revTPSS predicts that W replacing Nb (W_Nb) in rhombohedral Li₂TaNbO₆ [R-3] (on 1 of 4 sublattice sites) (remark: doubtful) has a total magnetic moment per cell of 0.260 Bohr magnetons and a maximum site-projected spin moment of 0.057 Bohr magnetons.

GGA-PBEsol gives a (001)-oriented film of Zr₂N₂O (thickness ≈ 8 Å, indices referred to the ordered cell, Se substituted for the outermost O) a work function Φ of 4.62 eV.